First-principles data

- O3-MoLiO₂, under 4 GPa: HSE06 lowest optical phonon at the zone centre (negative if imaginary) 277.8 cm⁻¹
- orthorhombic ordered In₀.₇₅Ga₀.₂₅P₀.₅As₀.₅ (Amm2, no. 38), +1.12% shear deformation between [100] and [010]: PBEsol lowest optical phonon at the zone centre (negative if imaginary) 43.60 cm⁻¹
- rhombohedral NbV₆ (R3̄, no. 148), using the Ta₆Nb cell parameters: PBEsol lowest optical phonon at the zone centre (negative if imaginary) 27.78 cm⁻¹
- AgNi5 (Pmmm): PBEsol lowest optical phonon at the zone centre (negative if imaginary) 94.41 cm⁻¹
- orthorhombic GaRu₃NbTi (Amm2, no. 38), under uniaxial strain of -1.5% in the [001] direction: PET-OMat-S (machine-learned potential) lowest optical phonon at the zone centre (negative if imaginary) 124.1 cm⁻¹
- Ga5P3Sb2 (R3m): PBEsol lowest optical phonon at the zone centre (negative if imaginary) 35.82 cm⁻¹
- tetragonal ZnSrO₂ (P4/mmm, no. 123): PBEsol lowest optical phonon at the zone centre (negative if imaginary) -244.2 cm⁻¹
- monoclinic Be₂Ge₂P₃Bi (C2, no. 5): PBEsol lowest optical phonon at the zone centre (negative if imaginary) 86.27 cm⁻¹
- monoclinic PtTa₅ (C2/m, no. 12), biaxially strained by +1.5% in the (100) plane, cell otherwise fixed: r²SCAN lowest optical phonon at the zone centre (negative if imaginary) 90.39 cm⁻¹
- monoclinic PtTaGe (P2₁/m, no. 11): r²SCAN lowest optical phonon at the zone centre (negative if imaginary) 65.03 cm⁻¹
- KGdTe2 (R-3m), +0.8% uniaxial strain along [0001]: HSE06 lowest optical phonon at the zone centre (negative if imaginary) 82.88 cm⁻¹
- zinc-blende ZnTe, +6.75% shear deformation between [001] and [110]: LDA lowest optical phonon at the zone centre (negative if imaginary) 183.6 cm⁻¹
- tetragonal ordered ZnSn₀.₅Ge₀.₅N₂ (I4̄, no. 82), under uniaxial strain of -1% in the [001] direction: PBEsol lowest optical phonon at the zone centre (negative if imaginary) 150.9 cm⁻¹, mean lattice thermal conductivity at 300 K 44.41 W/(m K), lattice thermal conductivity across the c axis at 300 K 43.35 W/(m K), lattice thermal conductivity along the c axis at 300 K 46.53 W/(m K), mean lattice thermal conductivity at 300 K with a single isotope of each element 48.30 W/(m K)
- monoclinic ordered ZnGeP₁.₅Sb₀.₅ (C2, no. 5): PBEsol lowest optical phonon at the zone centre (negative if imaginary) 73.75 cm⁻¹
- Zr5Ni3 (P4/mmm), on the lattice of Ti5Ni3: r²SCAN lowest optical phonon at the zone centre (negative if imaginary) 62.21 cm⁻¹
- rutile SnO₂, biaxially strained by -1.2% in the (100) plane: PET-OMat-S+D3(BJ) (machine-learned potential) lowest optical phonon at the zone centre (negative if imaginary) 138.6 cm⁻¹
- hexagonal YHBrI (P6₃mc, no. 186), +2% axial strain along [0001] at fixed cross-section: r²SCAN+D3(BJ) lowest optical phonon at the zone centre (negative if imaginary) 13.44 cm⁻¹
- trigonal Ir₂RuSi₂ (P3̄m1, no. 164): PBEsol lowest optical phonon at the zone centre (negative if imaginary) 123.4 cm⁻¹, resistivity from phonons at 300 K (in the basal plane) 9.765 μΩ cm, resistivity from phonons at 300 K (along c) 16.18 μΩ cm, electron-phonon coupling constant λ 0.333, electrons' mean free path at 300 K 9.370 nm
- monoclinic Al₆AgCuNi₄ (C2/m, no. 12), using the Ti₄CuAgAl₆ cell parameters: MACE-MPA-0 (machine-learned potential) lowest optical phonon at the zone centre (negative if imaginary) -59.16 cm⁻¹
- trigonal Ca₂SrAs₂ (P3̄m1, no. 164), biaxially strained by +2.4% in the (0001) plane: PBEsol lowest optical phonon at the zone centre (negative if imaginary) 97.78 cm⁻¹, mean electronic relative permittivity 7.732, long-wavelength refractive index (mean over directions) 2.781, birefringence (extraordinary less ordinary index) 0.133
- rhombohedral NbHfPb₂O₆ (R3m, no. 160): PBEsol lowest optical phonon at the zone centre (negative if imaginary) -75.18 cm⁻¹
- monoclinic Hg₂Cd₄S₃TeSe₂ (Cm, no. 8), biaxially strained by -3.6% in the (001) plane: PBEsol lowest optical phonon at the zone centre (negative if imaginary) 18.58 cm⁻¹
- monoclinic TiZr₂Ca₃N₆ (C2/m, no. 12): PBEsol lowest optical phonon at the zone centre (negative if imaginary) -31.81 cm⁻¹
- orthorhombic YLaC₄ (Cmmm, no. 65): r²SCAN lowest optical phonon at the zone centre (negative if imaginary) 88.76 cm⁻¹